DFT results

At the r²SCAN level, Li2LuYSe4 in P2/m shows a softest optical mode frequency at q = 0 (negative if unstable) of 65.03 cm^-1, a ⟨ε_∞⟩ of 6.049 and a static refractive index n(0) averaged over directions of 2.459.
According to rVV10, Bi3SbS3Te3 in Pm (-2.4% [010] uniaxial strain, lateral dimensions fixed) has a softest optical mode frequency at q = 0 (negative if unstable) of 22.11 cm^-1.
At the HSE06 level, Ba4AsP in P4/mmm shows a softest optical mode frequency at q = 0 (negative if unstable) of 35.83 cm^-1.
According to r²SCAN, SrTiO3 in P21/m (+3% uniaxial strain along [001], other dimensions held) has a softest optical mode frequency at q = 0 (negative if unstable) of 59.26 cm^-1, a ⟨ε_∞⟩ of 3.311 and a static refractive index n(0) averaged over directions of 1.820. Measurements on unstrained SrTiO3 (Pm-3m) find an electronic permittivity of 6.2 (from n squared) and a refractive index of 2.49 (average index).
At the r²SCAN+rVV10 level, PtZrSe3Te in P3m1 shows a softest optical mode frequency at q = 0 (negative if unstable) of 26.59 cm^-1.
According to SOGGA, LiYS2 in P-3m1 has a softest optical mode frequency at q = 0 (negative if unstable) of 127.2 cm^-1, a ⟨ε_∞⟩ of 6.425, a static refractive index n(0) averaged over directions of 2.535 and a birefringence (n_e − n_o) of -0.258.
According to HSE06, RhCu2Mg3 in P4/mmm has a softest optical mode frequency at q = 0 (negative if unstable) of 101.9 cm^-1.
According to PBEsol, Na2HfSeO6 in R-3 (lattice parameters set to Na2HfTeO6 values) has a softest optical mode frequency at q = 0 (negative if unstable) of 59.38 cm^-1.
At the r²SCAN level, ZrAg2 in I4/mmm (lattice parameters set to YAg2 values) shows a softest optical mode frequency at q = 0 (negative if unstable) of 95.25 cm^-1.
According to PBEsol, RbLaIn2Br6 in R3 has a softest optical mode frequency at q = 0 (negative if unstable) of 30.53 cm^-1, a ⟨ε_∞⟩ of 3.799, a static refractive index n(0) averaged over directions of 1.949 and a birefringence (n_e − n_o) of -0.039.
According to SevenNet-l3i5 (machine-learned potential), CaLaCu in Cmcm has a softest optical mode frequency at q = 0 (negative if unstable) of 40.84 cm^-1.
According to r²SCAN, HfNb2O4 in I41/amd has a softest optical mode frequency at q = 0 (negative if unstable) of -232.9 cm^-1.